DFT results

1. Cu₃MnSe₄O₁₂ (No. 2): r2SCAN+U electron effective mass 3.40 electron masses
2. Ti6WCo5 (Cmmm): DFT (r2SCAN) nearest neighbours (Ti–Co) 2.58 Å, nearest neighbours (Ti–W) 2.63 Å
3. Ni2FeGa (Fm-3m): r2SCAN + spin-orbit coupling spin magnetisation 0.96 T; vs measured: Ni2FeGa (orthorhombic martensite): saturation moment per atom 0.792 μB (5 K)
4. VZrO₄F (No. 12): r2SCAN shifted to the HSE06 gap refractive index at long wavelengths 2.02, electronic permittivity 4.08, refractive index at 589 nm 2.08, birefringence at long wavelengths 0.143, birefringence at 589 nm 0.158, Abbe number 24